DFT results

YMn2PN (Cmcm) was studied in PBEsol (remark: doubtful: it relaxed to a cell whose proportions differ from the given one's by over 8%), where its magnetic moment equals 0.2 μB per atom.
A (10-10)-oriented surface of Cs2ScCoBr6 (P-3m1) (6.6 Å film) was studied in HSE06, where its magnetic moment equals 0.2 μB per atom.
Within PBEsol, the (110) surface of TaRuO4 (I41md) (9.6 Å film) is found to have a magnetic moment of 0.1 μB per atom.
Within HSE06, Li3CeBi2 (C2/m) is found to have a magnetic moment of 0.2 μB per atom.
TiCl2I (Cmcm) was studied in HSE06+D3(BJ) (remark: doubtful: the cell's symmetry or starting geometry may have kept it from a lower structure), where its magnetic moment equals 0.1 μB per atom.
Within r2SCAN+rVV10, Mn3PtS8 (R-3m) is found to have a magnetic moment of 0.8 μB per atom.
Within r2SCAN, a sheet of VSe2 (P63/mmc) (2 layers) is found to have a magnetic moment of 0.3 μB per atom.
A (110)-oriented surface of Heusler TmPd2Sn (4.7 Å film) was studied in PBEsol+U, where its magnetic moment equals 0.3 μB per atom.
Within PBEsol, CaBe2Ge2-type TbIr2Si2 is found to have a magnetic moment of 1.2 μB per atom.
Within HSE06, a (100)-oriented surface of SrLaCo (Cmcm) (7.8 Å film) is found to have a magnetic moment of 0.3 μB per atom.
A (100)-oriented surface of Mg3MnO4 (I4/mmm) (8.5 Å film) was studied in r2SCAN (remark: not the ground state), where its magnetic moment equals 0.6 μB per atom.
The (110) surface of Fe2Co2Ni (I4mm) (5.2 Å film) was studied in PBEsol, where its magnetic moment equals 1.9 μB per atom.
Within HSEsol, Fe4Pt3Ni (P4/mmm) is found to have a magnetic moment of 1.8 μB per atom.
Within r2SCAN, LaCrOSe2 (C2/m) is found to have a magnetic moment of 0.6 μB per atom.
NbWV2S5Te3 (Pm) was studied in r2SCAN+D3(BJ), where its magnetic moment equals 0.2 μB per atom.
Fe3SnGe (R-3m) was studied in r2SCAN, where its magnetic moment equals 1.4 μB per atom.
fcc Ni was studied in LDA, where its magnetic moment equals 0.6 μB per atom. Experiment gives Ni (Fm-3m) a saturation moment per atom of 0.6 μB (bulk).
Within HSE06, a (100)-oriented surface of Gd2Te3 (Pnma) (11.9 Å film) is found to have a magnetic moment of 2.8 μB per atom.
The (010) surface of Fe3CoNi6 (P21/m) (4.0 Å film) was studied in HSE06, where its magnetic moment equals 1.7 μB per atom.
MnFe3PtPd (Pmm2) was studied in vdW-DF, where its magnetic moment equals 2.1 μB per atom.
DyAgSi (P-62m) was studied in v2-sregTM, where its magnetic moment equals 1.6 μB per atom.
The (110) surface of MgSc2Mn (P4/mmm) (8.9 Å film) was studied in HSE06, where its magnetic moment equals 0.7 μB per atom.
The (100) surface of FeCo8 (I4/mmm) (7.4 Å film) was studied in HSE06 (remark: doubtful: the run may have ended in a false, metastable or unconverged electronic or spin state), where its magnetic moment equals 2.0 μB per atom.
Within HSE06, a (11-20)-oriented surface of RhCo2Ni (P3m1) (5.1 Å film) is found to have a magnetic moment of 1.5 μB per atom.
The (100) surface of NbCo5 (Cmmm) (5.3 Å film) was studied in r2SCAN, where its magnetic moment equals 1.3 μB per atom.
A sheet of NiV2F12 (P-1) (1 layer) was studied in HSE06, where its magnetic moment equals 0.1 μB per atom.
A (0001)-oriented surface of MnAu3 (P6_3/mmc) (9.4 Å film) was studied in HSE06 (remark: not the ground state), where its magnetic moment equals 1.2 μB per atom.
wolframite-type NiMoO4 (P2/c) was studied in BEEF-vdW (remark: not the ground state), where its magnetic moment equals 0.3 μB per atom.
The (10-10) surface of Ru3Ir2Co (P-3m1) (6.9 Å film) was studied in r2SCAN+rVV10, where its magnetic moment equals 0.5 μB per atom.
Rb2NbVO2I8 (P-1) was studied in SCAN+rVV10, where its magnetic moment equals 0.0 μB per atom.
Within PBEsol, CrNbCN (R3m) is found to have a magnetic moment of 0.4 μB per atom.
Within HSE06, a (11-20)-oriented surface of Na2TaVSe4 (P-6m2) (8.6 Å film) is found to have a magnetic moment of 0.3 μB per atom.